Simulation summary

r²SCAN+U run on Co2O11Se2V2 [P21/m, no. 11] finished: net moment = 0.00 μB per atom
r2SCAN meta-GGA run on Sc8Se3SiTe4 [R-3m, no. 166] finished: energy of formation = -1.47 eV per atom